DFT results

| formula | case | functional | remark | shortest Ca–Ca distance [Å] | shortest Ca–Si nearest-neighbor distance [Å] | shortest Si–Si distance [Å] |
|---|---|---|---|---|---|---|
| CaSi (amorphous) | melt-quenched | PBEsol | a learned potential made the glass | 3.16 | 2.76 | 2.28 |